First-principles data

Compound & Symmetry & System & Theory & Remark & Result \\
\hline
rhombohedral double perovskite Ba2BiTaO6 & - & - & AM05 & - & energy relative to the Pmm2 structure -114.5 meV/atom \\
Ba4BiO6 & R-3c, #167 & biaxial ε∥ = -2.4%, (10-10) plane & PBEsol & - & volume 18.1 Å³ per atom \\
HfTi2Mo2N5 & R3m, #160 & - & PBEsol & - & volume 9.9 Å³ per atom \\
BrI & Cmcm, #63 & - & LDA & - & mean electron mass 0.81 electron masses \\
Mo2AlCo5 & Amm2, #38 & - & r2SCAN & doubtful & density of states within about 0.2 eV of the Fermi level 0.680 states/eV per atom; spin polarisation near the Fermi level 19.85 %; largest spin moment on one atom 1.111 μB \\
W3Mo2N5 & Cm & +1% biaxial strain in the (001) plane & r2SCAN & - & lattice constant a 12.63 Å; lattice constant b 2.894 Å; lattice constant c 5.686 Å; density 13.08 g/cm³; mean distance to the nearest neighbour 2.166 Å; shortest distance from N to its first shell of neighbours 2.135 Å \\
ZrSe & P6_3/mmc, #194 & - & PBEsol & - & bulk modulus 131 GPa \\
BiSbSe3 & Cc, #9 & - & LDA & doubtful: it includes the strain energy of another functional's geometry & energy of formation -0.21 eV per atom \\